Computed values

compound  symmetry  system  theory  result
boron carbide  Cm  Co in an interstitial position  the study of a defect (r2SCAN, against HSE06's band edges)  energy of formation of the defect with the Fermi energy at the gap centre, in the growth limit that favours it 3.74 eV; energy to form the interstitial from its elemental reservoir at a mid-gap Fermi level 3.32 eV
Ba2Bi2O5  P21/c  Co in an interstitial position  the study of a defect (r2SCAN, against HSE06's band edges)  energy of formation of the defect with the Fermi energy at the gap centre, in the growth limit that favours it 1.12 eV; energy to form the interstitial from its elemental reservoir at a mid-gap Fermi level 1.12 eV
ordered In0.5Ga1.5O3  P-1  Se in an interstitial position  the study of a defect (r2SCAN, against HSE06's band edges)  energy of formation of the defect with the Fermi energy at the gap centre, in the growth limit that favours it 3.96 eV; energy to form the interstitial from its elemental reservoir at a mid-gap Fermi level 3.96 eV
TiSn7O16  Immm  Co on the Sn site  the study of a defect (r2SCAN, against HSE06's band edges)  energy of formation of the defect with the Fermi energy at the gap centre, in the growth limit that favours it 1.69 eV